PBEsol on HSE06 geometries gives Al substituting for Hf complexed with an O vacancy in hafnium zirconate [#7] (polar orthorhombic phase, Hf and Zr in alternate (001) planes, charge +2, spin 1/2, on the O site with 2 Hf and 2 Zr at a mean 2.19 Å, about C1 symmetry, nucleus: Zr with 7 O at 2.01 to 2.36 Å, 2.36 Å from the atom with the most spin) a quadrupolar coupling constant of ⁹¹Zr of -42.0 MHz and an atomic spin population (Voronoi partitioning) of -0.005 electrons.

DD-PBE0 on HSE06 geometries gives an interstitial H atom complexed with an interstitial H atom in monoclinic zirconium(IV) oxide (charge -1, spin 1/2, about C1 symmetry, nucleus: Zr with 7 O at 2.11 to 2.29 Å and 1 H at 2.40 Å, with the most spin) (remark: not checked against measurements; this charge is never the stable one; the sign means little, as η is near 1) a quadrupolar coupling constant of ⁹¹Zr of 16.3 MHz.